DFT results

At the HSE12s level, MgZnRh2N2 in P4/mmm, #123 shows a bulk elastic modulus of 173 GPa.
At the HSE level, RbZnSb in F-43m, #216 shows a formation energy per atom of -0.06 eV/atom.